Crystal	Space group	Functional	Optical dielectric constant	ε0 − ε∞	Refractive index	Birefringence Δn	sub-gap reflectivity R	Clamped-ion polarisability [Å³ per formula unit]
V2Mg2SrO8	I41cd	r2SCAN meta-GGA	3.55	9.00	1.88	0.038	0.094	17.3